DFT results

According to r2SCAN on r2SCAN+rVV10 geometries, a free-standing (101) film of 8 cation layers cut from polar orthorhombic (Pca21) Hf0.5Zr0.5O2 (polar axis c, Hf and Zr in alternate planes, 1×2 cell, with 3 × (OH⁻ added on the positive face and H⁺ added on the negative face) per 74 Å² cell) (remark: not checked against measurements; includes the effect of the field from its faces' net charge; the bare film is only metastable) has an energy change from the bare film (per pair of charges put on the faces, taking up H2O, negative if favorable) of -2.456 eV.